Calculated properties

β-Si3N4(0001) with surface densities of 6.0 nm⁻² for NH2 and 6.0 nm⁻² for NH, band of the antisymmetric Mo-F stretch of F bonded to Mo (2 modes per cell) at the reacting site after the step N-MoF5* + N2H4 → N-MoF4(NHNH2)* + HF (earlier: MoF6 binds at N-H and loses F as HF; one surface proton had also moved), cell covering 1.5 square nanometres | r2SCAN+rVV10 (remark: not checked against measurements; the product may have lower forms; less sure, as it couples to atoms that were held) | IR intensity per cell from the dynamic dipole normal to the surface: 97 km/mol
gas-phase dissociative ionization e⁻ + SnCl2(PMe3) → SnCl2⁺ + PMe3 + 2 e⁻ | ωB97M-V//ωB97X-D3(BJ) (remark: not checked against measurements) | thermochemical threshold E_th(0 K): 11.01 eV
bare Mo(110), reaction [C4H10N]* + MoO2Cl2 → Cl* + [C4H10N]MoO2Cl* at a full inhibitor layer of butylamine (bound by BuNH2 → C4H10N* + ½ H2; 5.9 per nm²), less one molecule per cell,, 1.54 nm² cell | optB88-vdW//r2SCAN+rVV10 (remark: not checked against measurements; the top may be a constrained point on the way into the layer) | ΔE‡ relative to the separated reactants: 0.00 eV
single V atom on free-standing monolayer 1H-WSe2 with a single W vacancy | RPBE on r2SCAN+rVV10 geometries (remark: the same calculation in r2SCAN+rVV10 missed its lab check) | E_bind at the most favourable binding site, free-atom reference, positive when bound: 10.15 eV | saddle-point energy for passing through, measured from the free-atom limit: -4.02 eV | energy at the most stable site relative to an adatom on the pristine sheet: -9.00 eV | E_TS for penetration vs. adatom on the pristine sheet: -2.87 eV
oxygen-vacancy–hydrogen complex near the amorphous SiO2/amorphous InGaZnO4 interface (model no. 2), 2.3 Å deep in a-InGaZnO4, measured from interface 1 | DFT-HSE06 (remark: one site in one model; not checked against measurements) | dissociation energy for release of a free H atom, defect charge q = +1 in both initial and final states: 3.21 eV
carbon-depositing step CHC* → CH* + C* on mixed cobalt/silicon-terminated CoSi2(110) | rev-vdW-DF2 | transition-state C–C bond length for the bond being broken: 2.72 Å | imaginary frequency of the transition state (magnitude, rigid slab): 173 cm-1 | q_ads(TS), net Bader charge: -3.18 e | ZPE difference between transition state and initial state: -0.05 eV
CH3-functionalized a-SiO2 with 4.1 Si-CH3 sites per nm², Hf atom (bonded to 4 F, and to 2 O of the surface) of intact adsorbed HfF4, surface coverage 0.69 nm⁻² | PBEsol ΔSCF on r2SCAN+rVV10 geometries (remark: not checked against measurements; one small patch, and a learned potential made the glass; less sure for a transition metal in a compound) | shift in Hf 4f7/2 core ionisation energy relative to hafnium attached to 4 F in HfF4 gas: -2.91 eV
gas-phase ion-pair process e⁻ + GeCl(OH) → GeCl⁺ + OH⁻ + e⁻ | r2SCAN-D4//ωB97X-D3(BJ) (remark: not checked against measurements) | thermochemical threshold E_th(0 K): 10.25 eV